With RPBE//rev-vdW-DF2, we obtain for the reaction Zn(C2H5)(acac)* → Zn(acac)* + C2H5* on Cu(111) (acac: acetylacetonate) (remark: this method puts whole depositions too far uphill) a ΔE_rxn (species adsorbed separately) of -0.25 eV.
Calculations on the decomposition of the HI adsorbate to H and I adatoms on molybdenum (110) with rev-vdW-DF2 (remark: not checked against measurements) yield a ΔE_rxn (species adsorbed separately) of -2.44 eV.
With RPBE//rev-vdW-DF2, we obtain for the reaction Pt(MeCp)(CH3)2* → Pt(CH3)2* + (MeCp)* on Pt(111) (remark: this method puts whole depositions too far uphill) a ΔE_rxn (species adsorbed separately) of -0.53 eV.
With r2SCAN+rVV10//rev-vdW-DF2, we obtain for the reaction Mo(NH2)* → Mo* + NH2* on Mo/N-terminated β-Mo2N(001) (remark: this method puts whole depositions too far uphill) a ΔE_rxn (species adsorbed separately) of 0.65 eV.
Calculations on the reaction CH3* → CH2* + H* on Al-terminated θ-CuAl2(001) precovered with 4.1 CH3 per nm² (supercell area of 1.46 nm²) with RPBE//rev-vdW-DF2 (remark: not checked against measurements; the surface itself rearranges) yield a ΔE_rxn (species adsorbed separately) of -0.13 eV.
With optB88-vdW//r2SCAN+rVV10, we obtain for the reaction C4H7O* + H2O → butanal + OH* at a full inhibitor layer of butanal (bound by butanal → C4H7O* + ½ H2; 4.0 per nm²) on bare tungsten(110) (surface cell area 1.48 nm²) (remark: r2SCAN+rVV10 missed its lab check on layers' densities and losses) a reaction energy before product desorption, relative to the separated reactants of -0.36 eV.
Calculations on the reaction Si-C + HF → Si-F + H-C of one molecule with one Si-C bond in non-crystalline SiOCN with 11 atom % H (represented by Si40O40N18C10H14) (at one 1.84 Å bond picked for a low transition state, with the attacked Si bonded to 2 O, 1 N and 1 C, and the leaving C to 4 Si at angles of 96°, 103° and 119° to the bond) with r2SCAN+rVV10 (remark: this method missed its lab check on reaction energies; the glass is a bond-switching model) yield a product-state energy with the free molecule plus empty glass as the zero of energy (negative = more stable) of -1.39 eV.
Calculations on the elementary step SiCl2F* + * → SiClF* + Cl* on CoSi2(111) with Si termination with r2SCAN+rVV10//rev-vdW-DF2 (remark: not checked against measurements) yield a ΔE_rxn (species adsorbed separately) of 0.02 eV.
With RPBE//r2SCAN+rVV10, we obtain for the etch step *OH + *OH → *O + H2O(g) (H2O forming from OH and a neighbouring OH; once the site has reacted with 2 HBr) on bare rutile TiO2(110) (1.15 nm² cell) (remark: not checked against measurements; sensitive to the slab's thickness; the initial surface may have a lower form) a reaction energy including product desorption of 1.03 eV and a reaction energy to the adsorbed products, before desorption of 0.28 eV.
Calculations on cleavage of iodine from surface-bound SiF2I, with SiF2 and I both staying adsorbed, on C54-TiSi2(111) terminated by silicon with rev-vdW-DF2 (remark: not checked against measurements) yield a ΔE_rxn (species adsorbed separately) of -0.09 eV.
Calculations on the reaction W(CO)5* → W(CO)4* + CO* (further dissociation; following W(CO)6 → W(CO)5* + CO*; the grafted W is bonded to four Ru of the surface) on bare Ru(0001) (1.01 nm² cell) with rev-vdW-DF2//r2SCAN+rVV10 (remark: not checked against measurements; the initial surface has a lower form) yield an energy of reaction of -0.28 eV.
With optB88-vdW//rev-vdW-DF2, we obtain for the reaction C2* → 2 C* on Al-terminated γ-TiAl(110) (remark: not checked against measurements) a ΔE_rxn (species adsorbed separately) of -0.38 eV.
Calculations on the etch step CCl4(g) → CCl3 (near the surface, with no covalent bond to it) + Cl (on 1 Al) (CCl4 breaking its C-Cl bond) on adsorbate-free Al(111) (1.10 nm² supercell) with rev-vdW-DF2//r2SCAN+rVV10 (remark: not checked against measurements; the path was followed in a higher electronic state) yield a ΔE_rxn (separated reactants → product) of -0.96 eV.
Calculations on the surface step AlH3* + CoCl2* → AlH3Cl* + CoCl* on the Al/Co-terminated (110) face of CoAl with r2SCAN+rVV10//rev-vdW-DF2 (remark: this method puts whole depositions too far uphill; the energy of spin polarization is rev-vdW-DF2's; the program warned about an electronic state; the slab's lower magnetic state isn't used) yield a ΔE_rxn (species adsorbed separately) of -0.11 eV.
With rev-vdW-DF2, we obtain for SiHF* dissociation to SiF* + H* at the (211) surface of iridium (remark: not checked against measurements) a ΔE_rxn (species adsorbed separately) of -1.62 eV.
With rev-vdW-DF2//r2SCAN+rVV10, we obtain for the reaction H2(g) + Cl* → H* + HCl(g) (exchange with a surface group; the two bonds swap partners) at a surface C atom at a step's edge on H-precovered 4H-SiC(0001) surface with bilayer steps, bare only where the reaction needs open sites (C-H at a neighbouring site, 2.62 nm² periodic surface cell) (remark: not checked against measurements; other bonds change too) an E(separated products) − E(separated reactants) of -1.06 eV, an energy of the adsorbed products relative to the separated reactants, before desorption of -1.25 eV and an energy required to desorb the gaseous product of 0.19 eV.
With r2SCAN+rVV10, we obtain for the reaction O-H* + Hf(MeCp)2Me2 → O-Hf(MeCp)2Me* + CH4 (Hf(MeCp)2Me2 = dimethylbis(methylcyclopentadienyl)hafnium) at a full inhibitor layer of (dimethylamino)trimethylsilane (bound by SiMe3(NMe2) + H* → SiC3H9* + C2H7N; 2.5 per nm²), less one molecule per cell, on amorphous HfO2 with 6.7 OH per nm² (1.19 nm² cell) (remark: not checked against measurements; one patch of a glass that a learned potential made; other bonds change too) a reaction energy before product desorption, relative to the separated reactants of -2.43 eV and an E(separated products) − E(separated reactants) of -2.27 eV.
With HSE06-D3(BJ)//r2SCAN+rVV10, we obtain for the reaction GeH3* + H* → GeH2* + H2(g) (elimination from an adsorbed fragment; the group's H leaves with the other site's H) at neighbouring atoms of two dimers in one row (Si-GeH3 and Si-H) on otherwise hydrogen-covered silicon (001)-(2×1) surface (2.36 nm² supercell) (remark: not checked against measurements) a ΔE_rxn (separated products) of 1.16 eV, a reaction energy to the adsorbed products, before desorption of 1.08 eV and an energy required to desorb the gaseous product of 0.08 eV.
Calculations on the reaction Si-N + H2O → Si-OH + H-N of one molecule with one Si-N bond in amorphous SiCN:H dielectric whose H atomic fraction is 39% (represented by Si36N22C28H54) (one bond picked for low TS energy, r = 1.75 Å, attacked Si coordination: 1 H + 3 N, leaving N coordination: 3 Si (113°, 122° to the bond)) with r2SCAN on r2SCAN+rVV10 geometries (remark: the same calculation in r2SCAN+rVV10 missed its lab check on reaction energies; the glass is a bond-switching model) yield a product-state energy with the free molecule plus empty glass as the zero of energy (negative = more stable) of -0.06 eV.
With RPBE//rev-vdW-DF2, we obtain for the surface step RhF6* + AlI2* → RhF5* + AlFI2* on the Al/Rh-terminated (110) face of RhAl (remark: this method puts whole depositions too far uphill; a pose with a barely broken bond is lower; a bond is so stretched that an adsorbate may be little more than its pieces) a ΔE_rxn (species adsorbed separately) of -4.21 eV.
Calculations on the reaction [C4H9S]* + MoOF4 → F* + [C4H9S]MoOF3* at a full inhibitor layer of butanethiol (bound by BuSH → C4H9S* + ½ H2; 5.6 per nm²) on bare TiN(100) (1.78 nm² cell) with rev-vdW-DF2//r2SCAN+rVV10 (remark: not checked against measurements; in the adsorbed product the ligand only bridges to the surface; other bonds change too; the reference layer relaxed to a lower form) yield a reaction energy before product desorption, relative to the separated reactants of -0.56 eV.
With RPBE//rev-vdW-DF2, we obtain for CHCHCHCHCO* dissociation to CCHCHCHCO* + H* at the (111) surface of rhodium (remark: not checked against measurements) a ΔE_rxn (species adsorbed separately) of 0.07 eV.
Calculations on the Al–Br bond cleavage AlBr* → Al* + Br* on the Al/Sc-terminated (111) face of Al3Sc with r2SCAN+rVV10//rev-vdW-DF2 (remark: this method puts whole depositions too far uphill) yield a ΔE_rxn (species adsorbed separately) of -0.09 eV.
Calculations on the reaction [C4H9S]* + MoCl5 → Cl* + [C4H9S]MoCl4 at a full inhibitor layer of butanethiol (bound by BuSH + OH* → C4H9S* + H2O; 3.0 per nm²), less one molecule per cell, on hydroxylated ZrO2(-111) in the monoclinic phase, with 4.5 bridging OH/nm² (surface cell area 1.33 nm²) with r2SCAN+rVV10 (remark: not checked against measurements; in the adsorbed product the ligand only bridges to the surface) yield a reaction energy before product desorption, relative to the separated reactants of -2.18 eV.